DFT results

vdW-DF run on Sr3In4Al2 (0 1 0) surface in C2/m, 9.7 Å thick film (remark: doubtful: it includes the strain energy of another functional's geometry) finished: specific surface energy = 0.67 J/m²
r2SCAN meta-GGA run on wolframite-type ScNbO4 (1 1 0) surface in P2/c, 3.7 Å thick film finished: specific surface energy = 1.18 J/m²
DFT (PBEsol) run on HfO2 in Pbcn, (001) surface, 10.4 Å film finished: specific surface energy = 1.62 J/m²
r2SCAN+SOC run on ordered Mg0.4Cd0.4Zn0.2S (0 1 0) surface in Cm, 6.0 Å thick film (remark: doubtful: it includes the strain energy of another functional's geometry) finished: specific surface energy = 0.58 J/m²
PET-MAD-S 1.6 (machine-learned potential) run on Ta2Nb2CN (11-20) surface in P3m1, 9.3 Å thick film finished: specific surface energy = 3.24 J/m²
vdW-DF-cx run on PdNi2Al3 (1 1 0) surface in P4/mmm, 10.3 Å thick film (remark: doubtful: it includes the strain energy of another functional's geometry) finished: specific surface energy = 1.79 J/m²
DFT (PBEsol) run on VP4 (0 0 1) surface in C2/m, 9.8 Å thick film finished: specific surface energy = 1.54 J/m²
DFT (PBEsol) run on BaZnSe2 in P42/m, (101) surface, 4.3 Å film finished: specific surface energy = 0.37 J/m²
vdW-DF2 run on RhCo2Ni (1 0 0) surface in I4/mmm, 5.4 Å thick film (remark: doubtful: it includes the strain energy of another functional's geometry) finished: specific surface energy = 1.77 J/m²
DFT (PBEsol) run on TiSi2C3 (11-20) surface in P3m1, 9.4 Å thick film finished: specific surface energy = 2.34 J/m²
HSE06 hybrid DFT run on RuPt4Pd3 (1 0 0) surface in I4/mmm, 7.7 Å thick film (remark: doubtful: it includes the strain energy of another functional's geometry) finished: specific surface energy = 2.00 J/m²
HISS run on Pt4Pd4Bi (1 0 0) surface in I4/mmm, 4.2 Å thick film (remark: doubtful: it includes the strain energy of another functional's geometry) finished: specific surface energy = 1.68 J/m²
r2SCAN+D3(BJ)-ATM run on RbScS2 (11-20) surface in R-3m, 7.6 Å thick film finished: specific surface energy = 0.62 J/m²
r2SCAN meta-GGA run on Cs2CaI4 (1 0 0) surface in I4/mmm, 6.0 Å thick film finished: specific surface energy = 0.11 J/m²
DFT (PBEsol) run on LiFeO3 (1 0 0) surface in Pnna, 4.8 Å thick film (remark: not the ground state) finished: specific surface energy = 1.09 J/m²
PET-OMat-S (machine-learned potential) run on Pb3CdSeTe3 (0 1 0) surface in Amm2, 8.8 Å thick film finished: specific surface energy = 0.22 J/m²
HISS+SOC run on PtB (1 0 0) surface in I4/mmm, 9.5 Å thick film (remark: doubtful: it includes the strain energy of another functional's geometry) finished: specific surface energy = 2.30 J/m²
DFT (PBEsol) run on Au2AgIn (1 0 0) surface in I-4m2, 4.1 Å thick film finished: specific surface energy = 0.95 J/m²
DFT (PBEsol) run on InSnSe3 in P-1, (001) surface, 7.2 Å film finished: specific surface energy = 0.25 J/m²
HSE06 hybrid DFT run on Ta3W2Mo (11-20) surface in P3m1, 6.8 Å thick film (remark: doubtful: it includes the strain energy of another functional's geometry) finished: specific surface energy = 3.13 J/m²
MACE-MPA-0 (machine-learned potential) run on Ni2SnSb in P-6m2, (11-20) surface, 7.8 Å film finished: specific surface energy = 1.03 J/m²
r2SCAN meta-GGA run on NbCrSi (10-10) surface in P-62m, 22.8 Å thick film (remark: doubtful) finished: specific surface energy = 2.57 J/m²
PET-MAD-S 1.6 (machine-learned potential) run on Pd4Au4Ag (1 0 0) surface in I4/mmm, 8.4 Å thick film finished: specific surface energy = 1.45 J/m²
r2SCAN meta-GGA run on IrNi5 (10-10) surface in P-62m, 3.8 Å thick film (remark: doubtful: it includes the strain energy of another functional's geometry) finished: specific surface energy = 2.25 J/m²